| Formula | Symmetry | Case | Functional | Electron work function [eV] |
|---|---|---|---|---|
| MgNi2AgGe2 | Pmn21 | (100) surface, 8.1 Å film | GGA-PBE | 4.39 |